{"formula": "Tl₂PbI₄", "sg": "C2/m", "xc": "HSE06", "theoretical band gap [eV]": 2.70}
{"formula": "CuAgAl₂STe₃", "sg": "P1", "xc": "LDA", "electron effective mass [m0]": 0.14}